Q: What does r2SCAN on r2SCAN+rVV10 geometries give for a surface Rh atom (bonded to 9 Rh, and to Nb of the adsorbate; 0.1 Å below the adsorbate-free surface's top heavy atom) beside intact adsorbed NbCl5 on Rh(111) (clean surface) (adsorbed at an areal density of 1.01/nm²) (remark: at best metastable, as a reacted form is lower)?
A: The ground-state partial charge on Rh from Bader analysis is -0.16 e and the atoms-in-molecules (AIM) charge on Rh with the core vacancy present and its charge counted is -0.24 e.

Q: What does r2SCAN+rVV10 give for one Rh atom on freestanding single-layer h-BN with an isolated N monovacancy (deposited from above, final relaxed position)?
A: The Bader charge on the Rh atom is -0.76 e, the site-projected moment of Rh (Hirshfeld scheme) is 0.00 Bohr magnetons, the total magnetization is 0 Bohr magnetons and the shortest Rh–B distance d_min is 1.95 Å.

Q: What does DFT (r2SCAN) give for interstitially incorporated Rh in amorphous W₆₄B₂₀N₁₆ (seeded in the largest open-volume sites and relaxed, site-averaged) (remark: a learned potential made the glass)?
A: The q_Bader(Rh) at the energy minimum is -0.57 e, the atomic volume of Rh at its relaxed site from Bader analysis is 15.3 Å^3, the magnetic moment of Rh at rest (not at a saddle point) is 0.0 Bohr magnetons and the nearest-neighbor distance of Rh in the relaxed structure is 2.08 Å.

Q: What does DFT (r2SCAN) give for interstitially incorporated Rh in amorphous Ru₇₂B₂₈ (seeded in the largest open-volume sites and relaxed, site-averaged) (remark: a learned potential made the glass)?
A: The q_Bader(Rh) at the energy minimum is -0.20 e, the atomic volume of Rh at its relaxed site from Bader analysis is 13.7 Å^3, the magnetic moment of Rh at rest (not at a saddle point) is 0.0 Bohr magnetons and the nearest-neighbor distance of Rh in the relaxed structure is 2.13 Å.

Q: What does DFT (r2SCAN) give for Rh on Zr's site in amorphous Ru50Zr50 (mean over sites) (remark: a learned potential made the glass)?
A: The Bader charge on the Rh atom is -0.83 e, the atoms-in-molecules (AIM) volume of Rh is 19.2 Å^3, the magnetic moment of Rh is 0.0 Bohr magnetons and the nearest-neighbor distance of Rh is 2.65 Å.

Task: estimate the DFT (r2SCAN) result for interstitially incorporated Rh in amorphous W₂N (seeded in the largest open-volume sites and relaxed, site-averaged) (remark: a learned potential made the glass).
Answer: q_Bader(Rh) at the energy minimum -0.49 e, atomic volume of Rh at its relaxed site from Bader analysis 17.0 Å^3, magnetic moment of Rh at rest (not at a saddle point) 0.0 Bohr magnetons and nearest-neighbor distance of Rh in the relaxed structure 2.25 Å

Task: estimate the r2SCAN+rVV10 result for one Rh atom on free-standing monolayer 1T-ZrS2 with one S vacancy in the upper face (where it lands from above).
Answer: Bader charge on the Rh atom -0.47 e, site-projected moment of Rh (Hirshfeld scheme) 0.22 Bohr magnetons, total magnetization 1 Bohr magnetons, shortest Rh–S distance d_min 2.35 Å and shortest Rh–Zr distance d_min 2.67 Å

Task: estimate the r2SCAN (VASP) result for rhodium replacing aluminum at the intrinsic stacking fault on the (111) plane in Al (Fm3̄m, #225).
Answer: QTAIM charge of Rh in the site adjacent to the fault plane -2.7 e, d_min(Rh–Al) at the site closest to the fault plane 2.704 Å, Rh off-site displacement (site nearest the fault plane) 0.07 Å, Bader charge of Rh far from the fault -2.8 e, shortest nearest-neighbour distance d(Rh–Al) at a site remote from the fault 2.757 Å and Rh off-site displacement (far from the fault plane) 0.00 Å

Q: What does r2SCAN+rVV10 give for one Rh atom on substrate-free monolayer 1H-MoSe₂ with an isolated O_Se point defect in the top Se sublayer (deposited from above, final relaxed position)?
A: The Bader charge on the Rh atom is 0.25 e, the site-projected moment of Rh (Hirshfeld scheme) is 0.89 Bohr magnetons, the total magnetization is 1 Bohr magnetons, the shortest Rh–O distance d_min is 2.19 Å, the shortest Rh–Se distance d_min is 2.39 Å and the shortest Rh–Mo distance d_min is 2.66 Å.

Task: estimate the DFT (r2SCAN) result for an extra Rh atom in amorphous Ru70Ta30 (relaxed from the largest voids, mean over sites) (remark: a learned potential made the glass).
Answer: Bader effective charge of Rh at the easiest hop's saddle, positive for electron loss -0.73 e, volume of the Bader basin of Rh at the easiest hop's saddle 16.4 Å^3, magnetic moment of Rh at the saddle point of the lowest-barrier hop 0.0 Bohr magnetons and shortest interatomic distance to Rh at the saddle point of the minimum-barrier jump 2.44 Å

Q: What does DFT (r2SCAN) give for amorphous Ni₆₀Nb₄₀ with one Nb atom replaced by Rh (site average) (remark: a learned potential made the glass)?
A: The Bader charge on the Rh atom is -0.77 e, the atoms-in-molecules (AIM) volume of Rh is 17.9 Å^3, the magnetic moment of Rh is 0.0 Bohr magnetons and the nearest-neighbor distance of Rh is 2.61 Å.

Q: What does DFT (r2SCAN) give for an extra Rh atom in amorphous HfSiO4 (charge +2, mean over cells' lowest sites) (remark: a learned potential made the glass)?
A: The Bader charge on the Rh atom is 1.07 e and the total magnetization is 1 Bohr magnetons.